DFT results

formula & space group & theory & energy relative to the Aea2 structure [meV/atom] \\
\hline
SO₂ & Fm3̄m, no. 225 & RPA@r²SCAN & 1771 \\